First-principles data

* H2 adsorbed on Ru(0001) precovered with 2.9 tmm per nm², 1.02 nm² cell, tmm: trimethylenemethane: r2SCAN+rVV10//rev-vdW-DF2 (remark: a rough estimate, and no saddle) energy to press the molecule through the layer, relative to the gas 0.14 eV
* Al(CH3CH(CH2)CH3)3 adsorbed on Al/Ni-terminated NiAl(110) precovered with 7.3 CO per nm², 1.64 nm² cell: RPBE//rev-vdW-DF2 (remark: a rough estimate, and no saddle) energy to press the molecule through the layer, relative to the gas 2.57 eV